Simulation summary

Calculations on Ag2Cu (I4/mmm, #139) with HSE12s yield a N(E) within ~0.2 eV of EF of 0.231 states/eV per atom and an average vF of 12.72 10⁵ m/s.
Calculations on Y2InSi (Amm2, #38) with optB88-vdW yield a N(E) within ~0.2 eV of EF of 0.714 states/eV per atom.
With HSE06, we obtain for Ti6Si2As (P-62m, #189) a N(E) within ~0.2 eV of EF of 0.278 states/eV per atom.
Calculations on TaPt2S3Se3 (P3m1, #156) (uniaxial strain ε = -1.6% along [1-100]) with LDA yield a N(E) within ~0.2 eV of EF of 0.253 states/eV per atom.
Calculations on TiTaCr4 (F-43m, #216) ((110) in-plane biaxial strain of -2%) with HSE06 yield a N(E) within ~0.2 eV of EF of 0.402 states/eV per atom, an E_strain of 12.88 meV per atom and an average in-plane normal stress (+ tensile, − compressive) of -8.278 GPa.
Calculations on Ca2BiSb2 (Immm) (-1.2% biaxial strain in the (100) plane) with HSE06 yield a N(E) within ~0.2 eV of EF of 0.337 states/eV per atom, an E_strain of 1.968 meV per atom and an average in-plane normal stress (+ tensile, − compressive) of -0.827 GPa.
Calculations on LaMg4Ge3 (P4/mmm, #123) (with the lattice vectors of SrMg4Ge3) with r2SCAN yield a N(E) within ~0.2 eV of EF of 0.323 states/eV per atom.
With PBEsol, we obtain for V3In (Cmmm) a N(E) within ~0.2 eV of EF of 1.157 states/eV per atom, an average vF of 2.728 10⁵ m/s, an intraband plasma frequency ωp (isotropic average) of 4.520 eV and a bulk resistivity × MFP, directional mean of 8.162 10⁻¹⁶ Ω m².